Computed values

r2SCAN predicts that Ni on the Al site in cubic AlP (substituted fraction x = 1/27) has a cell parameter a of 5.470 Å, an avg. dopant–NN distance (4 neighbors) of 2.290 Å and a relative change in mean atomic volume of -0.523 %. HSE06 gives the barium tin telluride BaSn₂Te₃ (space group Pmc2₁) a cell parameter a of 4.436 Å, a unit-cell edge length b of 11.91 Å, a c-axis lattice parameter of 8.160 Å, a ρ of 5.837 g cm⁻³, a mean nearest-neighbour distance of 3.099 Å and a shortest interatomic distance of 2.904 Å.